| Formula | Symmetry | Theory | Remark | Highest polar longitudinal frequency [cm-1] |
|---|---|---|---|---|
| NaFe(SeO4)2 | C2/m | r2SCAN+U and HSE06 | - | 996 |
| CaCuScTeSe2 | Cmcm | r2SCAN | - | 271 |
| Sr4BiSbO | I4mm | r2SCAN and r2SCAN+rVV10 | - | 333 |
| KPrTe4 | P4/nbm, tetragonal | r2SCAN and r2SCAN+rVV10 | - | 174 |
| Cu4In3AlSe8 | P1, triclinic | r2SCAN | - | 352 |
| LaF3 | P63cm, hexagonal | r2SCAN | has imaginary modes | 453 |
| K2Se3 | Cmc21, orthorhombic | r2SCAN and r2SCAN+rVV10 | - | 252 |
| GaP3O9 | P21/c | r2SCAN | - | 1347 |